DFT results

r²SCAN run on Ca₃Rh₂Au (P4/mmm) finished: atomic volume = 21 A^3/atom
r²SCAN+U run on MgFeV(P2O7)2 (P1) finished: atomic volume = 12 A^3/atom
r²SCAN run on BaScOsO₆ (P312) finished: atomic volume = 16 A^3/atom
r²SCAN run on RbSr₂F₆ (Fmmm) finished: atomic volume = 18 A^3/atom
r²SCAN run on Ni4GeB (C2/c) finished: atomic volume = 10 A^3/atom
r²SCAN+rVV10 run on Pd(NH₃)₂(NO₂)₂ (P1̄) finished: atomic volume = 10 A^3/atom
r²SCAN run on CaAgAu₂Zn₄ (R3̄m) finished: atomic volume = 18 A^3/atom
r²SCAN+rVV10 run on C₁₁H₁₆N₂O₂SiW (P1̄) finished: atomic volume = 10 A^3/atom
r²SCAN+rVV10 run on Lu2Se3 (Fddd) finished: atomic volume = 27 A^3/atom
r²SCAN+U run on Ca₃MnO₄ (Pmmm) finished: atomic volume = 13 A^3/atom
r²SCAN run on Na₃Zn₂PtO₆ (C2/m) finished: atomic volume = 11 A^3/atom
r²SCAN run on ordered Mg₇Ga₀.₅Al₀.₅ (Amm2) finished: atomic volume = 22 A^3/atom
r²SCAN run on Ho₃Cu₄Si₄ (Immm) finished: atomic volume = 16 A^3/atom
r²SCAN run on NaLiLa2Ti4O12 (P1) finished: atomic volume = 12 A^3/atom
r²SCAN+rVV10 run on C26H32N8O6S2 (P-1) finished: atomic volume = 10 A^3/atom
r²SCAN+U+rVV10 run on Fe₃IBr₇ (P1) finished: atomic volume = 28 A^3/atom
r²SCAN run on CaY₂Cu₆ (P6/mmm) finished: atomic volume = 19 A^3/atom
r²SCAN+rVV10 run on Ba4Se3Cl (I4/mmm) finished: atomic volume = 35 A^3/atom
r²SCAN run on Fe₆RhPt₅ (Immm) finished: atomic volume = 14 A^3/atom
r²SCAN run on RbEuP₄O₁₂ (P2₁/c) finished: atomic volume = 14 A^3/atom
r²SCAN run on Zr₆MnSn₂ (P6̄2m) finished: atomic volume = 22 A^3/atom
r²SCAN run on LaPuN₃ (P1̄) finished: atomic volume = 15 A^3/atom
r²SCAN run on ScFeIn5 (P4/mmm) finished: atomic volume = 22 A^3/atom
r²SCAN run on LiVSeS (P-3m1) finished: atomic volume = 16 A^3/atom